4H-SiC (P63mc), interstitial Mn | hybrid DFT (HSE06) | shortest Mn–C bond length, q = +2 1.99 Å | shortest Mn–Si bond length, q = +1 2.10 Å | shortest Mn–C bond length, q = 0 1.93 Å | shortest Mn–C bond length, q = -1 1.88 Å